{"compound": "triclinic Hf5O9S", "space_group": "P-1", "method": "r2SCAN", "formation energy [eV per atom]": -3.6}